Q: What does r2SCAN meta-GGA give for H in an interstitial position in ZrTiZn$_{4}$ [F-43m, cubic]?
A: The binding energy of a single interstitial H atom is -0.11 eV, the ΔV on adding one H atom is 3.0 Å^3, the change in total cell magnetisation on addition of one hydrogen atom is -0.83 μ_B and the decrease in total magnetic moment on adding one H atom is 0.83 μ_B.

Q: What does r2SCAN meta-GGA give for interstitial H in Sc2Si2O7 [P41212]?
A: The binding energy of a single interstitial H atom is -2.66 eV, the ΔV on adding one H atom is 5.0 Å^3 and the change in total cell magnetisation on addition of one hydrogen atom is 1 μ_B.